Computed values

CdSn2As2 (space group I41/amd, tetragonal) by r2SCAN+rVV10 => atomic volume 29.6 Å3/atom
Fe5Sn (space group P-3m1, trigonal) by DFT (r2SCAN) => atomic volume 13.1 Å3/atom
HoNi4Zn8 (space group I4/mmm), (100) surface, no spin by DFT (r2SCAN) => γ_surf 1.40 J/m^2
GaGe2Sb (space group R3m) by r2SCAN+rVV10 => atomic volume 25.6 Å3/atom
PrMg2Cu9 (space group P63/mmc, hexagonal), (10-10) slab by RPBE => ΔE_H (RPBE) -0.401 eV
Sc2NiP (space group Amm2, orthorhombic) by DFT (r2SCAN) => formation energy -1.09 eV/atom
Ti5Ta2Nb5 (space group C2/m, monoclinic) by DFT (r2SCAN) (remark: the magnetic order is undecided) => net magnetization 0.00 μB/atom
Hg3SnO2F6 (space group P-3m1) by HSE06+D3 => atomic volume 17.8 Å3/atom